{"formula": "Cu3Zn", "sg": "P-6m2, #187", "case": "neutral Cu vacancy (next to 9 Cu and 3 Zn), Zn-rich limit, 36-atom supercell", "xc": "GGA-PBE", "remark": "doubtful", "formation energy [eV]": 0.9}